Calculated properties

Formula  System  Theory  Remark  Result
clean Cu(100)  reaction [C4H9S]* + MoCl5 → Cl* + [C4H9S]MoCl4 at a full inhibitor layer of butanethiol (bound by BuSH → C4H9S* + ½ H2; 5.9 per nm²), 1.01 nm² cell, gas at 10 Pa  transition-state theory on r2SCAN+rVV10  not checked against measurements; a lower path may exist; an inhibitor lifts off the surface, over an unknown barrier; each molecule is taken to wait as the bound ion; from a constrained structure, not a true saddle; includes a rearrangement of the surface; other bonds change too; the top may be a constrained point on the way into the layer; with estimated vibrations  log10 of the backward rate constant (s⁻¹) at 400 °C 5.8; log10 of the fraction of impinging molecules that react at 400 °C -5.3
NH2/NH-terminated amorphous Si3N4 (4.3 NH2/nm², 4.3 NH/nm²)  reaction NH2* + ethanedithiol → C2H5S2* + NH3 (ethanedithiol = 1,2-ethanedithiol), 1.16 nm² cell, gas at 10 Pa  transition-state theory on rev-vdW-DF2//r2SCAN+rVV10  this method missed its lab check on sticking probabilities; its edge-sharing tetrahedra may be unusually reactive; one patch of a glass that a learned potential made; the saddle covers only part of the step; the slab has a lower form  log10 of the backward rate constant (s⁻¹) at 250 °C 2.8
clean Pt(111)  reaction Hf(NMe2)4 → C8H23HfN4* + H* (by C-H scission; Hf(NMe2)4 = tetrakis(dimethylamido)hafnium) at a full inhibitor layer of acetic acid (bound by AcOH → C2H3O2* + ½ H2; 7.2 per nm²), less one molecule per cell,, 1.67 nm² cell  r2SCAN+rVV10  not checked against measurements; from a constrained structure, not a true saddle  transition-state level, with the zero of energy at the separated reactants 0.19 eV; reaction barrier from the adsorbed state 1.41 eV; TS energy on the inhibited surface relative to that on the uninhibited surface, each at its best site 3.71 eV
clean (100)-oriented TiN surface  Mo(CO)6 adsorbed on a full inhibitor layer of HCOOH (bound by HCOOH → CHO2* + ½ H2; 5.6 per nm²), less one molecule per cell,, 1.78 nm² cell  r2SCAN+rVV10  not checked against measurements; its electronic state is in doubt  adsorption energy of the intact molecule, negative when bound -0.93 eV
amorphous TiO2 with 4.1 OH per nm², carrying the product of O-H* + Mo(MeCp)(CO)2(NO) → O-Mo(CO)2(NO)* + MeCpH  reaction Mo(CO)2(NO)* + H2 → Mo(CO)(NO)(H2)* + CO, 1.46 nm² cell, gas at 10 Pa  transition-state theory on r2SCAN+rVV10  not checked against measurements; one patch of a glass that a learned potential made; with estimated vibrations  log₁₀ of the Arrhenius prefactor for the surface reaction starting from the adsorbed state, in s⁻¹, at 250 °C 14.1; log10 of the rate constant from the adsorbed state in s⁻¹ at 250 °C -5.9
clean (110)-oriented NiAl surface  reaction MoO2Cl2 → MoOCl2* + O* at a full inhibitor layer of aniline (bound by aniline → C6H6N* + ½ H2; 4.3 per nm²), 0.92 nm² cell  r2SCAN+rVV10  not checked against measurements; from a constrained structure, not a true saddle; the inhibitors move aside, over an unknown barrier; the top may be a constrained point on the way into the layer  transition-state level, with the zero of energy at the separated reactants 0.68 eV; TS energy on the inhibited surface relative to that on the uninhibited surface, each at its best site 2.76 eV
clean Ru(0001)  reaction CH3S* + H2 → MeSH + H* at a full inhibitor layer of methanethiol (bound by MeSH → CH3S* + ½ H2; 6.3 per nm²), 1.57 nm² cell  RPBE//r2SCAN+rVV10  r2SCAN+rVV10 missed its lab check on layers' densities and losses  reaction barrier from the adsorbed state 0.81 eV; transition-state level, with the zero of energy at the separated reactants 0.95 eV; largest local barrier along the path, from an on-path minimum 0.89 eV; ΔE, separated reactants → adsorbed products 0.68 eV; ΔE_rxn (separated reactants → separated products) 0.38 eV; energy required to desorb the gaseous product -0.30 eV
non-crystalline SiO2 with 4.1 surface OH groups per square nanometer  MoO2Cl2 adsorbed on a full inhibitor layer of (dimethylamino)dimethyl(3,3,3-trifluoropropyl)silane (bound by SiMe2(C2H4CF3)(NMe2) + H* → SiC5H10F3* + C2H7N; 2.1 per nm²), less one molecule per cell,, 1.45 nm² cell, gas at 10 Pa  transition-state theory on optB88-vdW//r2SCAN+rVV10  not checked against measurements; one patch of a glass that a learned potential made; the slab has a lower form; with estimated vibrations  log10(equilibrium coverage) of the molecularly adsorbed species at 400 °C, as a fraction of sites and with reactions neglected -8.3
Si(100)-(2×1), with one H on each dimer atom  reaction Si-H* + Hf(OiPr)4 → Si-OiPr* + HfH(OiPr)3 (Hf(OiPr)4 = tetraisopropoxohafnium), 2.36 nm² cell  rev-vdW-DF2//r2SCAN+rVV10  r2SCAN+rVV10 missed its lab check on barriers  reaction barrier from the adsorbed state 0.91 eV; transition-state level, with the zero of energy at the separated reactants 0.18 eV
amorphous Al2O3 with 7.2 OH per nm², carrying the product of O-H* + MoCp2H2 → O-MoH2(C5H5)* + CpH  reaction MoH2(C5H5)* + H2 → MoH3* + CpH, 1.11 nm² cell  r2SCAN+rVV10  one patch of a glass that a learned potential made; the slab has a lower form  transition-state Bader charge of the reacting Mo atom 1.79 e
non-crystalline HfO2 with 6.7 surface OH groups per square nanometer  reaction O-[C3H9Si]* + GaMe3 → O-GaMe2* + [C3H9Si]Me (GaMe3 = trimethylgallium) at a full inhibitor layer of (dimethylamino)trimethylsilane (bound by SiMe3(NMe2) + H* → SiC3H9* + C2H7N; 2.5 per nm²), less one molecule per cell,, 1.19 nm² cell, gas at 10 Pa  transition-state theory on rev-vdW-DF2//r2SCAN+rVV10  not checked against measurements; one patch of a glass that a learned potential made; with estimated vibrations  log10(net TOF / s⁻¹) at 150 °C, without competing reactions -19.5; log10(net TOF / s⁻¹) at 250 °C, without competing reactions -16.3; log10(net TOF / s⁻¹) at 350 °C, without competing reactions -14.0
W(110), with half a layer of O in threefold hollows (2×1)  MoO2Cl2 adsorbed, 1.13 nm² cell  RPBE//r2SCAN+rVV10  not checked against measurements; a bond of the adsorbed molecule is much longer than in the gas  adsorption energy of the intact molecule, negative when bound -0.11 eV
amorphous Ta2O5 with 4.7 OH per nm², carrying the product of O-H* + Mo(PhEt)2 → O-Mo(PhEt)(PhEt·H)*  H2 adsorbed, 1.27 nm² cell  transition-state theory on HSE06-D3(BJ)//r2SCAN+rVV10  not checked against measurements; includes a rearrangement of the surface; one patch of a glass that a learned potential made; the precursor's own reaction is doubtful; the slab has a lower form  activation energy for molecular desorption from the Arrhenius equation at 250 °C 0.11 eV; log10(k_des/s⁻¹) for molecular desorption at 150 °C 11.6; log10(k_des/s⁻¹) for molecular desorption at 250 °C 11.9; log10(k_des/s⁻¹) for molecular desorption at 350 °C 12.1; log10(k_des/s⁻¹) for molecular desorption at 450 °C 12.2
native oxide of Co metal (wurtzite CoO(0001) model, 5.7 bridging OH groups per nm²)  bis(ethylbenzene)molybdenum adsorbed, 1.40 nm² cell  transition-state theory on rev-vdW-DF2//r2SCAN+rVV10  not checked against measurements; this method nearly closes the oxide's gap  activation energy for molecular desorption from the Arrhenius equation at 250 °C 0.79 eV; log10(k_des/s⁻¹) for molecular desorption at 150 °C 8.9; log10(k_des/s⁻¹) for molecular desorption at 250 °C 10.7; log10(k_des/s⁻¹) for molecular desorption at 350 °C 12.0; log10(k_des/s⁻¹) for molecular desorption at 450 °C 12.8
bare cubic TaN(100), distorted  trichloro(cyclopentadienyl)hafnium adsorbed, 1.54 nm² cell, gas at 10 Pa  transition-state theory on r2SCAN+rVV10  not checked against measurements; a structure isn't fully relaxed; its electronic state is in doubt; the ideal slab's distortion is peculiar to this cell  log10(equilibrium coverage) of the molecularly adsorbed species at 250 °C, as a fraction of sites and with reactions neglected 0.0
disordered RuO2 layer on Ru(0001), with 3.8 OH per nm² (a model of ruthenium's native oxide), carrying the product of O-H* + RuO4 → O-RuO3(OH)*  reaction RuO3(OH)* + H2 → RuHO2(OH)2*, 1.57 nm² cell  optB88-vdW//r2SCAN+rVV10  not checked against measurements; its electronic state is in doubt; one patch of a glass that a learned potential made; the reference surface relaxed to a lower form; the surface rearranged as it relaxed  reaction barrier from the adsorbed state 1.03 eV; transition-state level, with the zero of energy at the separated reactants 1.04 eV; ΔE, separated reactants → adsorbed products -0.31 eV
bare CoSi2(111) slab with a Si-Co-Si top trilayer  Mo(CO)6 adsorbed, 1.10 nm² cell, gas at 10 Pa  transition-state theory on rev-vdW-DF2//r2SCAN+rVV10  not checked against measurements; a lower, reacted state exists; includes a rearrangement of the surface; the adsorbed molecule has a nearly broken bond  log10(equilibrium coverage) of the molecularly adsorbed species at 250 °C, as a fraction of sites and with reactions neglected -12.5
hydroxylated monoclinic ZrO2(-111), with 4.5 bridging OH per nm², carrying the product of O-H* + Ru(PhEt)(Et-chd) → O-Ru(PhEt)(Et-chd·H)*  reaction Ru(PhEt)(Et-chd·H)* + H2 → Ru(Et-chd·H)(H2)* + PhEt (with further changes of bonds, with the co-reactant's H-H bond parted), 1.33 nm² cell  r2SCAN+rVV10  not checked against measurements; a lower path may exist; an unconfirmed saddle; other bonds change too; the saddle may be that of another motion  reaction barrier from the adsorbed state 1.32 eV; transition-state level, with the zero of energy at the separated reactants 1.06 eV
clean Mo(110)  reaction [C4H9S]* + ZnEt2 → Et* + [C4H9S]ZnEt (ZnEt2 = diethylzinc) at a full inhibitor layer of butanethiol (bound by BuSH → C4H9S* + ½ H2; 5.9 per nm²), 1.54 nm² cell  rev-vdW-DF2//r2SCAN+rVV10  not checked against measurements  ΔE_rxn (separated reactants → separated products) 2.72 eV
amorphous WO3 with 4.1 OH per nm² (a model of tungsten's native oxide), carrying the product of O-H* + RuCp2 → O-Ru(C5H5)* + CpH  H2 adsorbed, 1.46 nm² cell  transition-state theory on HSE06-D3(BJ)//r2SCAN+rVV10  not checked against measurements; one patch of a glass that a learned potential made; the precursor's own reaction is doubtful  activation energy for molecular desorption from the Arrhenius equation at 250 °C 0.01 eV; log10(k_des/s⁻¹) for molecular desorption at 150 °C 11.9; log10(k_des/s⁻¹) for molecular desorption at 250 °C 12.0; log10(k_des/s⁻¹) for molecular desorption at 350 °C 12.0; log10(k_des/s⁻¹) for molecular desorption at 450 °C 12.0
Si0.5Ge0.5(100)-2×1 surface with one chlorine atom bonded to each end of every dimer  reaction SiCl4 → SiCl3* + Cl* (opening one of the surface's Si-Ge bonds), 1.22 nm² cell  optB88-vdW//r2SCAN+rVV10  not checked against measurements; one random arrangement of the alloy  ΔE, separated reactants → adsorbed products 1.10 eV
hydroxylated wurtzite ZnO(0001), with 5.6 bridging OH per nm²  reaction HfCp(NMe2)3 → Hf(C5H5)(NMe2)2* + NMe2* (HfCp(NMe2)3 = (cyclopentadienyl)tris(dimethylamido)hafnium), 1.08 nm² cell, gas at 10 Pa  transition-state theory on r2SCAN+rVV10  this method missed its lab check on sticking probabilities; a lower, reacted state exists; includes a rearrangement of the surface; the adsorbed molecule has a nearly broken bond; the polar slab has an unscreened field; the saddle may be that of another motion; with estimated vibrations  log₁₀ of the Arrhenius prefactor for the surface reaction starting from the adsorbed state, in s⁻¹, at 250 °C 12.5; log10 of the rate constant from the adsorbed state in s⁻¹ at 250 °C 5.7
hydroxylated rutile SnO2(110), with 4.7 terminal OH and 4.7 bridging OH per nm²  reaction O-H* + HfCl4 → O-HfCl3* + HCl, 1.29 nm² cell, gas at 10 Pa  transition-state theory on optB88-vdW//r2SCAN+rVV10  not checked against measurements; sensitive to the slab's thickness  Arrhenius activation energy for desorption of the gaseous product at 250 °C 0.36 eV; log10(k_des/s⁻¹) of the gaseous product at 250 °C 12.0
amorphous MoO3 with 4.1 OH per nm² (a model of molybdenum's native oxide)  reaction C2H5O* + H2O → EtOH + OH* at a full inhibitor layer of ethanol (bound by EtOH + OH* → C2H5O* + H2O; 3.4 per nm²), 1.46 nm² cell  HSE06-D3(BJ)//r2SCAN+rVV10  r2SCAN+rVV10 missed its lab check on layers' densities and losses; one patch of a glass that a learned potential made  reaction barrier from the adsorbed state 0.33 eV; transition-state level, with the zero of energy at the separated reactants 0.27 eV; ΔE_rxn (separated reactants → separated products) 0.26 eV